Computed values

[DD-r2SCANH] ZnO, shear strain of +1.5% between the [1-100] and [11-20] directions: theoretical smallest direct gap = 3.252 eV; vs experimental value: unstrained ZnO (hexagonal, P63mc): band gap 3.3 eV
[PBEsol0+SOC] CdZn₃GeO₆ (No. 160), keeping the CdZn₃SnO₆ lattice: theoretical smallest direct gap = 1.985 eV
[LAK] H₄SnP₂F₂ (No. 12), -3% (001) biaxial strain, out-of-plane dimension fixed: theoretical smallest direct gap = 2.439 eV
[DFT (r2SCAN)] Mg3Nb2O8 (C2/m), -4.5% uniaxial strain along [001]: theoretical smallest direct gap = 4.833 eV
[HISS] Sb₂SnSe₅ (No. 1), -2.4% (001) biaxial strain, out-of-plane dimension fixed: theoretical smallest direct gap = 2.513 eV
[DD-r2SCANH+SOC] LuAgO₂ (No. 194): theoretical smallest direct gap = 4.562 eV
[hybrid DFT (HSE06)] CdSe (No. 166): theoretical smallest direct gap = 1.428 eV; vs experimental value: CdSe (P63mc): band gap 1.74 eV (300 K)
[PBEsol+SOC] BeMg₃SeTeS₂ (No. 8), [010] axis strained uniaxially by +0.8%: theoretical smallest direct gap = 2.292 eV